TiMnCoGe (space group F-43m, cubic), neutral Mn-on-Ge antisite, 32-atom supercell by r2SCAN meta-GGA -> average outward relaxation of the first-neighbor shell around the defect -0.019 Å, maximum host-atom displacement 0.040 Å
CaIrGaSn (space group Cmc21), (010) surface, 10.5 Å film by HSEsol+SOC (remark: doubtful: it includes the strain energy of another functional's geometry) -> surface energy σ 0.9 J/m2
Sc6ZnBi2 (space group P-62m, hexagonal), neutral H interstitial, 27-atom supercell by mBEEF -> electronic density of states near the Fermi level (within about 0.4 eV) 1.095 states/eV per atom
UNi4Zn (space group F-43m), Cu substituting for Zn, 1 in 4 by PBEsol+SOC -> electronic density of states near the Fermi level (within about 0.4 eV) 1.223 states/eV per atom
AgInTe2 (silver indium telluride) (space group I-42d, tetragonal), Ti-on-Ag substitution, substitution level 1/8 by DFT (PBEsol) (remark: doubtful: the moment doesn't fit the electron count, so bands are partly filled on this k-mesh) -> total spin magnetic moment of the cell 1.841 μ_B, largest local spin magnetic moment μ_spin 1.214 μ_B
HfCo4Ge6 (space group I-42m, tetragonal), (001)-oriented surface, 12.8 Å thick film by HSE03 -> electronic density of states near the Fermi level (within about 0.2 eV) 0.323 states/eV per atom
ZrPd4Zn5 (space group P4/mmm) by r2SCAN meta-GGA -> cell parameter a 3.082 Å, unit-cell edge length c 15.55 Å, density 9.486 g/cc, mean nearest-neighbour distance 2.650 Å, smallest interatomic separation 2.615 Å
IrInO4 (space group P21/c) by r2SCAN meta-GGA -> smallest interatomic separation 1.932 Å